compound & symmetry & system & method & remark & top zone-centre optical mode [cm⁻¹] \\
\hline
HfAu2 & I4/mmm & - & GGA-PBEsol & without LO-TO splitting & 149 \\
platinum digermanide (PtGe$_2$) & Fm$\bar{3}$m & using the PtSn$_2$ cell parameters & HSE06 hybrid DFT & without LO-TO splitting & 83 \\
AlBNSb & Pmm2 & - & r2SCAN meta-GGA & without LO-TO splitting & 845 \\
Zn$_7$S$_3$SeTe$_3$ & R3m & - & r2SCAN meta-GGA & without LO-TO splitting & 328 \\